First-principles data

Calculations on ordered NaMgSb₀.₂₅P₀.₇₅ (space group Cm) with AM05 (remark: doubtful: it includes the strain energy of another functional's geometry) yield an energy relative to the composition-weighted average of NaMgP and NaMgSb in their P63mc forms of 20.40 meV per atom.
Calculations on ordered NaMgSb₀.₅P₀.₅ (space group Cm) with AM05 (remark: doubtful: it includes the strain energy of another functional's geometry) yield an energy relative to the composition-weighted average of NaMgP and NaMgSb in their P63mc forms of 15.85 meV per atom.